formula, system, theory, remark, result
luzonite Ga3AlAs4, "Pt dopant on a Ga site, ordered alloy, chemical potentials referenced to the elemental phases", r2SCAN with HSE06 band edges, not checked against measurements, defect formation energy with E_F halfway between the VBM and CBM 2.04 eV; equilibrium charge state for a mid-gap Fermi level -1 e
an O vacancy near the interface of SiO2 on Si(001) (model 3), "5.7 Å into the amorphous SiO2 from interface 1, total charge 0, reaction: Si-Si + NH3 → Si-NH2 + H-Si", r2SCAN + transition-state theory with a kT/h prefactor, "one path at one site in one model; an end point may not be fully relaxed; may include a change elsewhere in the stack; more than one step, with one saddle converged; not checked against measurements", base-10 logarithm of the reverse rate constant (s⁻¹) including zero-point energy at 125 °C -16.5; base-10 logarithm of the reverse rate constant (s⁻¹) including zero-point energy at 400 °C -4.2